With LAK on r2SCAN geometries, we obtain for an In atom (neighbours O at 2.15, 2.18, 2.18, 2.26 and 2.30 Å; H at 1.89 Å; nearest metal Ga at 3.02 Å; 1.89 Å from the defect) at interstitial H (charge -1; as H on metal; nearest metals In at 1.9 Å, In at 1.9 Å, Ga at 2.8 Å, Ga at 2.8 Å and Zn at 3.2 Å) in non-crystalline InGaZnO4 (remark: such values missed their lab check, which had only other elements; a learned potential made the glass; usually not the lowest form at this charge; includes a lasting rearrangement of the glass) a C_Q(¹¹⁵In) of 111 MHz and a quadrupolar asymmetry parameter η_Q of 0.02.